Computed values

formula  symmetry  theory  elastic stiffness c13 [GPa]  elastic stiffness c33 [GPa]  elastic stiffness c44 [GPa]  maximum spin magnetic moment on a single atom [Bohr magnetons]  Poisson's ratio (Voigt–Reuss–Hill average)  aggregate compressional wave velocity VP [km s⁻¹]
FeIr4Mg3  P4/mmm  DFT (PBEsol)  141.7  232.0  125.1  2.736  0.282  4.757